Calculated properties

[SevenNet-0 (machine-learned potential)] Fe (I4/mmm), +2.25% shear strain between [110] and [001] (remark: doubtful): energy relative to the unstrained cell = 2.363 meV/atom, shear stress = 3.115 GPa
[rev-vdW-DF2] zinc tin oxide ZnSnO₂ (P4/nmm), at 8 GPa: computed band gap = 0.16 eV